At the DFT (r2SCAN) level, cubic HfAu3Al (space group #221) shows an absorption of a small sphere in water (400 to 700 nm) of 24 μm²/μm³ and an absorption of a small sphere in water (700 to 1350 nm) of 3.9 μm²/μm³.
According to DFT (r2SCAN), trigonal Ti4Al2ON (space group #164) has an absorption of a small sphere in water (400 to 700 nm) of 15 μm²/μm³ and an absorption of a small sphere in water (700 to 1350 nm) of 4.9 μm²/μm³.
At the DFT (r2SCAN) level, tetragonal NpAm4O10 (space group #139) shows an absorption of a small sphere in water (400 to 700 nm) of 8.6 μm²/μm³ and an absorption of a small sphere in water (700 to 1350 nm) of 21 μm²/μm³.
At the DFT (r2SCAN) level, orthorhombic ScRh3Si2 (space group #74) shows an absorption of a small sphere in water (400 to 700 nm) of 15 μm²/μm³ and an absorption of a small sphere in water (700 to 1350 nm) of 5.0 μm²/μm³.
According to DFT (r2SCAN), tetragonal SrMg2GeSi (space group #107) has an absorption of a small sphere in water (400 to 700 nm) of 12 μm²/μm³ and an absorption of a small sphere in water (700 to 1350 nm) of 2.7 μm²/μm³.
According to DFT (r2SCAN), orthorhombic LaY3B24 (space group #65) has an absorption of a small sphere in water (400 to 700 nm) of 11 μm²/μm³ and an absorption of a small sphere in water (700 to 1350 nm) of 25 μm²/μm³.
According to DFT (r2SCAN), Sc2MgCBi (space group P4/mmm) has an absorption of a small sphere in water (400 to 700 nm) of 11 μm²/μm³ and an absorption of a small sphere in water (700 to 1350 nm) of 6.4 μm²/μm³.
According to r2SCAN+rVV10, orthorhombic FrKSb3 (space group #69) has an absorption of a small sphere in water (400 to 700 nm) of 8.0 μm²/μm³ and an absorption of a small sphere in water (700 to 1350 nm) of 5.5 μm²/μm³.
At the DFT (r2SCAN) level, hexagonal ThRh2Ga (space group #194) shows an absorption of a small sphere in water (400 to 700 nm) of 16 μm²/μm³ and an absorption of a small sphere in water (700 to 1350 nm) of 5.6 μm²/μm³.
At the DFT (r2SCAN) level, La2MgAl7 (space group P-4m2) shows an absorption of a small sphere in water (400 to 700 nm) of 11 μm²/μm³ and an absorption of a small sphere in water (700 to 1350 nm) of 4.6 μm²/μm³.
According to DFT (r2SCAN), ScAu2Sb (space group P4/mmm) has an absorption of a small sphere in water (400 to 700 nm) of 16 μm²/μm³ and an absorption of a small sphere in water (700 to 1350 nm) of 5.3 μm²/μm³.
According to DFT (r2SCAN), tetragonal HfNb2Zn (space group #123) has an absorption of a small sphere in water (400 to 700 nm) of 12 μm²/μm³ and an absorption of a small sphere in water (700 to 1350 nm) of 4.3 μm²/μm³.
According to DFT (r2SCAN), YNiPd2Ga4 (space group R-3m) has an absorption of a small sphere in water (400 to 700 nm) of 20 μm²/μm³ and an absorption of a small sphere in water (700 to 1350 nm) of 6.4 μm²/μm³.
At the DFT (r2SCAN) level, cubic ScAuZnGa (space group #216) shows an absorption of a small sphere in water (400 to 700 nm) of 16 μm²/μm³ and an absorption of a small sphere in water (700 to 1350 nm) of 3.7 μm²/μm³.
According to DFT (r2SCAN), Y2Ir2Zn (space group C2/c) has an absorption of a small sphere in water (400 to 700 nm) of 14 μm²/μm³ and an absorption of a small sphere in water (700 to 1350 nm) of 5.0 μm²/μm³.
According to DFT (r2SCAN), Ni8GaP2 (space group P-1) has an absorption of a small sphere in water (400 to 700 nm) of 18 μm²/μm³ and an absorption of a small sphere in water (700 to 1350 nm) of 5.2 μm²/μm³.
According to DFT (r2SCAN), hexagonal TiCuZn (space group #189) has an absorption of a small sphere in water (400 to 700 nm) of 17 μm²/μm³ and an absorption of a small sphere in water (700 to 1350 nm) of 4.0 μm²/μm³.
At the DFT (r2SCAN) level, trigonal AlSb2O6 (space group #150) shows an absorption of a small sphere in water (400 to 700 nm) of 6.8 μm²/μm³ and an absorption of a small sphere in water (700 to 1350 nm) of 23 μm²/μm³.
At the DFT (r2SCAN) level, orthorhombic ScZr4As5 (space group #71) shows an absorption of a small sphere in water (400 to 700 nm) of 15 μm²/μm³ and an absorption of a small sphere in water (700 to 1350 nm) of 12 μm²/μm³.
At the DFT (r2SCAN) level, orthorhombic CaRh2B2 (space group #70) shows an absorption of a small sphere in water (400 to 700 nm) of 15 μm²/μm³ and an absorption of a small sphere in water (700 to 1350 nm) of 5.7 μm²/μm³.
At the DFT (r2SCAN) level, trigonal Ni3Zn2Sb (space group #164) shows an absorption of a small sphere in water (400 to 700 nm) of 21 μm²/μm³ and an absorption of a small sphere in water (700 to 1350 nm) of 9.4 μm²/μm³.
According to DFT (r2SCAN), FeAgAl2 (space group P4/mmm) has an absorption of a small sphere in water (400 to 700 nm) of 15 μm²/μm³ and an absorption of a small sphere in water (700 to 1350 nm) of 6.4 μm²/μm³.
According to DFT (r2SCAN), orthorhombic Sr2PtAu3 (space group #25) has an absorption of a small sphere in water (400 to 700 nm) of 16 μm²/μm³ and an absorption of a small sphere in water (700 to 1350 nm) of 12 μm²/μm³.
According to DFT (r2SCAN), Pt2Cu5 (space group C2/c) has an absorption of a small sphere in water (400 to 700 nm) of 18 μm²/μm³ and an absorption of a small sphere in water (700 to 1350 nm) of 4.0 μm²/μm³.
At the DFT (r2SCAN) level, HoAl3 (space group R-3m) shows an absorption of a small sphere in water (400 to 700 nm) of 10 μm²/μm³ and an absorption of a small sphere in water (700 to 1350 nm) of 4.0 μm²/μm³.
According to DFT (r2SCAN), orthorhombic Ca2RhIr4B4 (space group #69) has an absorption of a small sphere in water (400 to 700 nm) of 16 μm²/μm³ and an absorption of a small sphere in water (700 to 1350 nm) of 4.9 μm²/μm³.
According to DFT (r2SCAN), orthorhombic SrPdZn2 (space group #63) has an absorption of a small sphere in water (400 to 700 nm) of 30 μm²/μm³ and an absorption of a small sphere in water (700 to 1350 nm) of 4.7 μm²/μm³.
At the DFT (r2SCAN) level, hexagonal SrAuGa (space group #187) shows an absorption of a small sphere in water (400 to 700 nm) of 35 μm²/μm³ and an absorption of a small sphere in water (700 to 1350 nm) of 6.8 μm²/μm³.
At the DFT (r2SCAN) level, VRh4Zn3 (space group R-3m) shows an absorption of a small sphere in water (400 to 700 nm) of 8.6 μm²/μm³ and an absorption of a small sphere in water (700 to 1350 nm) of 3.4 μm²/μm³.
According to DFT (r2SCAN), Ca3Au2Pb3 (space group P-62m) has an absorption of a small sphere in water (400 to 700 nm) of 23 μm²/μm³ and an absorption of a small sphere in water (700 to 1350 nm) of 2.7 μm²/μm³.
At the DFT (r2SCAN) level, orthorhombic CaAg2In3 (space group #71) shows an absorption of a small sphere in water (400 to 700 nm) of 15 μm²/μm³ and an absorption of a small sphere in water (700 to 1350 nm) of 2.8 μm²/μm³.
At the DFT (r2SCAN) level, tetragonal Sr2Zn3Al4Ge (space group #115) shows an absorption of a small sphere in water (400 to 700 nm) of 12 μm²/μm³ and an absorption of a small sphere in water (700 to 1350 nm) of 6.5 μm²/μm³.